DFT results

crystal  case  theory  remark  average bulk-based EA of the two surfaces [eV]
substrate-free HfO2 film 6 cation layers thick, cut parallel to the (110) plane of the monoclinic P21/c crystal  bare  one-shot HSE06 on r²SCAN+rVV10 orbitals and geometries  not checked against measurements; the k-mesh can miss a band edge  1.15